Computed values

Calculations on a Si atom (bonded to 1 O at 1.64 Å and 3 Si at 2.34 to 2.43 Å; bonded to the added O; 0.7 Å into the Si from the interface) at a Si dangling bond (backed by three Si, a model of the Pb1 centre) with added OH (charge 0; 0.5 Å into the amorphous SiO2 from the interface) in a stack of Si(001) with an overlayer of SiO$_{2}$ with PBEsol ΔSCF on HSE06 geometries (remark: atoms' shifts narrowly missed their lab check; one small model of the interface; the frozen core made Si's shifts 12% too large in test molecules) yield a Si 2p core-level binding-energy shift ΔE$_{B}$ from the average peak position inside the pristine silicon of 0.74 eV, an initial-state Si 2p CLS vs. the mean line of the defect-free Si interior of 0.30 eV and a final-state relaxation part of the Si 2p chemical shift vs. the average line inside defect-free silicon of 0.44 eV.